[r2SCAN] Os4Pt in P63/mmc: D_calc = 22.25 g/cm3, energy above the convex hull of competing phases = 61 meV atom⁻¹, atomization energy per atom = 7.57 eV per atom, Fermi-level density of states = 0.72 per eV per atom
[r2SCAN] PrRh2As2 in P4/nmm: D_calc = 9.01 g/cm3, energy above the convex hull of competing phases = 1 meV atom⁻¹, Fermi-level density of states = 0.56 per eV per atom
[r²SCAN+D4] C5H9O3NS in P1: D_calc = 1.57 g/cm3, energy above the convex hull of competing phases = 137 meV atom⁻¹
[PBE] KBiHf2O6 in Pmc21: D_calc = 8.03 g/cm3, energy above the convex hull of competing phases = -9 meV atom⁻¹, atomization energy per atom = 6.13 eV per atom
[r2SCAN] TiNi2Cu in Pmmn: D_calc = 8.05 g/cm3, energy above the convex hull of competing phases = 23 meV atom⁻¹, atomization energy per atom = 4.80 eV per atom, Fermi-level density of states = 0.51 per eV per atom
[r2SCAN] Pt3Ag3In8Al4 in P4/mmm: D_calc = 8.43 g/cm3, atomization energy per atom = 3.71 eV per atom, Fermi-level density of states = 0.369 per eV per atom
[r²SCAN+U] LiV2O4 in Cm: D_calc = 4.08 g/cm3, energy above the convex hull of competing phases = 23 meV atom⁻¹
[r²SCAN+rVV10] Cu2Mn3Te4 in P-42m: D_calc = 5.74 g/cm3, energy above the convex hull of competing phases = 77 meV atom⁻¹, atomization energy per atom = 3.50 eV per atom